DFT results

- Ca4O3F2 [No. 12], at a temperature of 300 K: r²SCAN phonon frequency at which cumulative κ_lat reaches 50% of the total 92 1/cm, phonon frequency at which cumulative κ_lat reaches 90% of the total 225 1/cm
- BaZnMnTe3 [No. 63], at a temperature of 300 K: r2SCAN+rVV10 phonon frequency at which cumulative κ_lat reaches 50% of the total 39 1/cm, phonon frequency at which cumulative κ_lat reaches 90% of the total 88 1/cm
- MgMnCr4Se8 [No. 216], at a temperature of 600 K: r²SCAN phonon frequency at which cumulative κ_lat reaches 50% of the total 48 1/cm, phonon frequency at which cumulative κ_lat reaches 90% of the total 99 1/cm
- CuInF6 [No. 148], at a temperature of 600 K: r²SCAN phonon frequency at which cumulative κ_lat reaches 50% of the total 51 1/cm, phonon frequency at which cumulative κ_lat reaches 90% of the total 150 1/cm
- Co4MnSe8 [No. 216], at a temperature of 600 K: r²SCAN phonon frequency at which cumulative κ_lat reaches 50% of the total 42 1/cm, phonon frequency at which cumulative κ_lat reaches 90% of the total 90 1/cm
- Ba3Sr3As4P2 [No. 189], at a temperature of 300 K: r2SCAN+rVV10 phonon frequency at which cumulative κ_lat reaches 50% of the total 45 1/cm, phonon frequency at which cumulative κ_lat reaches 90% of the total 100 1/cm
- rock-salt HfC [Fm-3m], at 600 K: r²SCAN phonon frequency at which cumulative κ_lat reaches 50% of the total 140 1/cm, phonon frequency at which cumulative κ_lat reaches 90% of the total 199 1/cm
- Y3AuO6 [P-1], at 600 K: r²SCAN phonon frequency at which cumulative κ_lat reaches 50% of the total 56 1/cm, phonon frequency at which cumulative κ_lat reaches 90% of the total 203 1/cm
- TlPt2S3 [No. 164], at a temperature of 300 K: r²SCAN phonon frequency at which cumulative κ_lat reaches 50% of the total 49 1/cm, phonon frequency at which cumulative κ_lat reaches 90% of the total 167 1/cm
- Sr2PtRuO6 [No. 12], at a temperature of 600 K: r²SCAN phonon frequency at which cumulative κ_lat reaches 50% of the total 53 1/cm, phonon frequency at which cumulative κ_lat reaches 90% of the total 150 1/cm
- ZnCoTi(PO4)3 [No. 161], at a temperature of 300 K: r2SCAN+U phonon frequency at which cumulative κ_lat reaches 50% of the total 57 1/cm, phonon frequency at which cumulative κ_lat reaches 90% of the total 233 1/cm
- Nd2Te3 [No. 62], at a temperature of 300 K: r2SCAN+rVV10 phonon frequency at which cumulative κ_lat reaches 50% of the total 44 1/cm, phonon frequency at which cumulative κ_lat reaches 90% of the total 108 1/cm
- Pr3Sb5O12 [No. 217], at a temperature of 300 K: r²SCAN phonon frequency at which cumulative κ_lat reaches 50% of the total 30 1/cm, phonon frequency at which cumulative κ_lat reaches 90% of the total 123 1/cm
- orthorhombic LiCuVO4, at a temperature of 300 K: r²SCAN phonon frequency at which cumulative κ_lat reaches 50% of the total 83 1/cm, phonon frequency at which cumulative κ_lat reaches 90% of the total 396 1/cm
- YHfSbO6 [P-31c], at 600 K: r²SCAN phonon frequency at which cumulative κ_lat reaches 50% of the total 61 1/cm, phonon frequency at which cumulative κ_lat reaches 90% of the total 187 1/cm
- M-fergusonite DyTaO4, at a temperature of 600 K: r²SCAN phonon frequency at which cumulative κ_lat reaches 50% of the total 71 1/cm, phonon frequency at which cumulative κ_lat reaches 90% of the total 381 1/cm